Simulation summary

When Na₂GdIO₆ (space group P2₁/c) is calculated with r²SCAN shifted to the HSE06 gap, the long-wavelength limit of the optical refractive index n∞ is 1.82, the optical permittivity ε_opt is 3.31, the refractive index n (λ = 589 nm) is 1.85, the long-wavelength Δn is 0.004, the refractive-index anisotropy at 589 nm is 0.004 and the V-number is 41.
We ran r2SCAN meta-GGA on TaPd₂Cu (space group Pmmn) and found that its mean ε2 over 800–2500 nm (interband only, no Drude term) is 22.
When La₇Ni₁₆ (space group I4̄2m) is calculated with r2SCAN meta-GGA, the average Bader volume of La is 20.3 Å^3 and the average Bader volume of Ni is 14.9 Å^3.
When Sc₃RhGa₁₂ (space group P4/mmm) is calculated with r2SCAN meta-GGA, the interband ε2 at 3 eV is 17 and the interband ε2 at 5 eV is 9.9.